With DFT (PBEsol), we obtain for a neutral missing Ag atom (VAg) in AgAl₂Te₄ in P-42m, No. 111 (28-atom supercell, elemental reference states) a defect formation enthalpy ΔHf of -0.17 eV. With MACE-MPA-0 (machine-learned potential), we obtain for a neutral interstitial Ar atom (Arᵢ) in ScIrBi in F-43m, No. 216 (24-atom supercell, elemental reference states) a defect formation enthalpy ΔHf of 0.19 eV. Calculations on ordered Hf₀.₇₅Ti₀.₂₅Se₂ in P-3m1, No. 164 with HSE06+D3(BJ) yield a theoretical maximum bandgap in the neighbourhood of the Fermi energy of 0.424 eV and a theoretical occupied-unoccupied gap of 0.424 eV. With DFT (PBEsol), we obtain for a neutral Hf vacancy in HfNb2WN2 in P4mm (24-atom cell) a mean density of states in a window of roughly ±0.4 eV centred on EF of 0.619 states/eV per atom. Calculations on a neutral Zr antisite on the Ba site (ZrBa) (site 2 of 2) in Ba₃Zr₂TaO₉ in P-3m1, No. 164 (30-atom supercell, elemental reference states) with SCAN+rVV10 (remark: doubtful: it includes the strain energy of another functional's geometry) yield a defect formation enthalpy ΔHf of 4.14 eV. Calculations on the (010) surface of GaAl2B2N5 in Imm2 (14.3 Å film) with r2SCAN+SOC yield an ionization energy of 4.26 eV. Calculations on Cl substituting for S in Al2SSe2 in I41md (1 in 6) with DFT (r2SCAN) yield an energy of substitution of 1.56 eV. Calculations on LaAg₂SnGe in I4mm, No. 107 with MS-B86bl yield a theoretical band gap of 0.00 eV. With DFT (r2SCAN), we obtain for the (10-10) surface of Ca3CuIn3Si2 in P-62m (12.5 Å film) a mean density of states in a window of roughly ±0.2 eV centred on EF of 0.302 states/eV per atom. Calculations on a neutral Hf antisite on the Sc site (HfSc) in YSc₂Hf₃N₆ in C2/m, No. 12 (36-atom supercell, elemental reference states) with MACE-MPA-0 (machine-learned potential) yield a defect formation enthalpy ΔHf of 0.56 eV. With HSE06+D3, we obtain for a two-dimensional (2D) nanosheet of strontium diiodide in R-3m, No. 166 (1L nanosheet) a me* of 0.58 m_e. With vdW-DF2, we obtain for an Al atom occupying a Zn lattice site (AlZn) (site 1 of 3) in La₂Au₃Zn₄Ga in P-4m2, No. 115 (on 1 of 16 sublattice sites) a mean density of states in a window of roughly ±0.4 eV centred on EF of 0.639 states/eV per atom.